We ran PBEsol on LuBiO4 (P21/c) (+0.5% uniaxial strain along [001]) and found that its computed smallest direct gap is 0.696 eV.
When KScS2 (C2) (on the lattice of KAlS2) is calculated with mBEEF, the computed smallest direct gap is 2.576 eV.
When monoclinic hafnium tin titanium sulfide (HfSn2TiS8) (C2/m) is calculated with HSE06, the computed smallest direct gap is 0.998 eV.
We ran HSE06+D3(BJ) on monoclinic C2I4O2Pt2 (C2/c) (under 2 GPa) and found that its computed smallest direct gap is 2.446 eV and its hole mass (harmonic mean over directions) is 1.451 m_e.
We ran GW (G₀W₀@HSE06) on triclinic cadmium gold fluoride (CdAuF5) (P-1) (biaxially strained by -2.25% in the (001) plane, cell otherwise fixed) and found that its computed smallest direct gap is 7.097 eV.
We ran HSE06 on rhombohedral Ga4CdSb4Se (R3m) (-0.8% biaxial strain parallel to (0001)) and found that its computed smallest direct gap is 0.808 eV, its energy relative to the unstrained cell is 1.606 meV/atom and its mean in-plane stress, positive in tension is -0.986 GPa.
When monoclinic C8H7NS2 (P2_1) is calculated with r2SCAN+D3(BJ), the computed smallest direct gap is 1.484 eV.
We ran r2SCANh on rhombohedral ULu6O12 and found that its computed smallest direct gap is 2.967 eV.
We ran PBE0-1/3 on monoclinic barium palladium sulfide (BaPd2S4) (P2_1/m) (-0.8% biaxial strain parallel to (001)) and found that its computed smallest direct gap is 3.204 eV.
When monoclinic C4H4N8O2 (P2_1/c) (uniaxially strained by -2.4% along [001]) is calculated with HISS, the computed smallest direct gap is 4.092 eV and the hole mass (harmonic mean over directions) is 3.062 m_e.
We ran LDA on orthorhombic C2H6Br5SeTa (Cmc2_1) (under 1 GPa) and found that its computed smallest direct gap is 1.775 eV.
We ran HSE06+D3(BJ) on trigonal C6H16ClN (P31c) and found that its computed smallest direct gap is 7.382 eV.